{"compound": "MoSeTe", "space_group": "Pm", "method": "vdW-DF3-opt1", "hole effective mass (harmonic mean over directions) [m₀]": 1.306}
{"compound": "BrCl₃ORbV", "space_group": "P1", "method": "HSE", "remark": "doubtful", "hole effective mass (harmonic mean over directions) [m₀]": 2.492}
{"compound": "AuNaORb₂", "space_group": "P4/mmm", "method": "SOGGA11", "remark": "doubtful", "hole effective mass (harmonic mean over directions) [m₀]": 3.130}
{"compound": "Mn₂OSe", "space_group": "I4̄2d", "method": "r²SCAN", "remark": "not the ground state; doubtful: the gap is so narrow that the bands may be inverted", "hole effective mass (harmonic mean over directions) [m₀]": 0.204}